Computed values

Task: estimate the r²SCAN result for Hg6Zn5CdSe4Te8 in Fmm2.
Answer: energy of mixing from Hg3Zn3Se2Te4 and Hg3Cd3Se2Te4 in the Pmm2 structure 2.998 meV/atom